| formula | space group | theory | remark | E<sub>mix</sub> (ref. Cs<sub>2</sub>Pd<sub>3</sub>Se<sub>4</sub> and Cs<sub>2</sub>Pt<sub>3</sub>Se<sub>4</sub>, both Fmmm) [meV atom⁻¹] |
|---|---|---|---|---|
| Cs2Pd2PtSe4 | Fmmm | MS2 | doubtful: it includes the strain energy of another functional's geometry | -2.758 |